crystal, symmetry, theory, result
yttrium gold sulfide YAuS2, P63/mmc, r²SCAN+rVV10, electron occupation of the 4d subshell per yttrium atom 1.7; electron occupation of the 5d subshell per gold atom 9.6; occupied Au 5d band center relative to the valence band maximum -2.47 eV; electron occupation of the 3p subshell per sulfur atom 4.8; occupied S 3p band center relative to the valence band maximum -2.62 eV
Ag-In-Ga compound Ag2InGa6, C2/m, DFT (r2SCAN), ratio of absorption cross-section to particle volume for a small sphere suspended in water at wavelengths of 400 to 700 nm 6.1 μm²/μm³; ratio of absorption cross-section to particle volume for a small sphere suspended in water at wavelengths of 700 to 1350 nm 2.1 μm²/μm³
Ba-Zn-Bi compound Ba4ZnBi8, Pmm2, r²SCAN+rVV10, electron occupation of the 6p subshell per bismuth atom 3.8; occupied Bi 6p band center relative to the Fermi level -2.26 eV
tantalum gallium boride Ta5GaB2, I4/mcm, DFT (r2SCAN), spectral reflectance R(λ) at 450 nm 46 %; spectral reflectance R(λ) at 550 nm 49 %; spectral reflectance R(λ) at 633 nm 50 %; spectral reflectance R(λ) at 650 nm 51 %
strontium copper germanide Sr3Cu2Ge3, Cmcm, DFT (r2SCAN), average Bader volume per Sr atom 20.2 Å^3; average Bader volume per Cu atom 21.1 Å^3; average Bader volume per Ge atom 31.3 Å^3
Pr-Rh-In compound PrRhIn, P-62m, DFT (r2SCAN), interband ε_2 at 3 eV 13; interband ε_2 at 5 eV 5.9
Mn3FeCl8, C2/m, hybrid DFT (HSE06), calculated min. direct gap 3.67 eV
SrScO(BO3), Pnma, r²SCAN with spin–orbit coupling, spin splitting of the valence band 0.00 meV; valence-band spin-splitting strength α_v 0.00 eV Å; conduction-electron spin splitting 0.00 meV; conduction-band spin-splitting constant α 0.00 eV Å
AgPF6 (silver hexafluorophosphate), R-3, DFT (r2SCAN), electron occupation of the 4d subshell per silver atom 10; occupied Ag 4d band center relative to the valence band maximum -0.37 eV; electron occupation of the 3p subshell per phosphorus atom 0.8; occupied P 3p band center relative to the valence band maximum -7.62 eV; electron occupation of the 2p subshell per fluorine atom 5.6; occupied F 2p band center relative to the valence band maximum -4.51 eV
MgIr5Al4, P4/mmm, DFT (r2SCAN), interband ε_2 at 0.5 eV 32; interband ε_2 at 0.75 eV 19; interband ε_2 at 1 eV 16; interband ε_2 at 1.25 eV 17; interband ε_2 at 1.5 eV 17; interband ε_2 at 2 eV 15
sodium vanadium nitride NaVN2, I-42d, hybrid DFT (HSE06), calculated min. direct gap 2.55 eV; calculated band gap with SOC 2.43 eV
quadruple perovskite NdCu3Fe4O12, -, r²SCAN+U, average Nd Bader charge 2.21 e; average Cu Bader charge 1.28 e; average Fe Bader charge 1.93 e; average O Bader charge -1.15 e
C20H20N4, P-1, hybrid DFT (HSE06), calculated band gap 3.78 eV
Li6Br5Cl, C2/m, DFT (r2SCAN), energy separation between the two highest valence bands 0.00 eV
IrSeCl, P3m1, r²SCAN shifted to the HSE06 gap with spin–orbit coupling, real part of the refractive index at 589 nm with the electric field perpendicular to c 3.41; c-axis refractive index at 589 nm 2.82
ordered ScMg0.5Zn0.5Pd2, R-3m, DFT (r2SCAN), reflection dip wavelength λ_dip 390 nm; reflectance R(λ_dip) 35 %